First-principles data

* reaction Co(tmeda)* → Co* + tmeda* on Co/Si-terminated CoSi2(110), tmeda: tetramethylethylenediamine: rev-vdW-DF2 (remark: the saddle is mainly another motion than the bond's breaking) Co-N bond length in the transition state (breaking bond) 2.23 angstrom, imaginary frequency of the transition state (magnitude, rigid slab) 118 cm-1, net Bader charge of the adsorbate at the transition state 0.14 e, ZPE correction to E_a,fwd -0.01 eV